Formula	Theory	Remark	Result
a-SiO₂/largely crystalline HfO₂ with a layer of (P,Y)Ox, P:Y = 75:25	r²SCAN	a learned potential made the glass	added thickness 3.579 Å
a-SiO₂/largely crystalline HfO₂ with a layer of (Dy,Po)Ox, Dy:Po = 50:50	r²SCAN	a learned potential made the glass	added thickness 2.816 Å; energy per cation from its crystalline oxide -0.104 eV
amorphous SiO2/largely crystalline HfO2 with an oxide layer of 50% Mg and 50% Po, at 10.9×10¹⁴ cations/cm²	r²SCAN	a learned potential made the glass; this method failed its lab check	added thickness 3.429 Å; energy per cation from its crystalline oxide -0.070 eV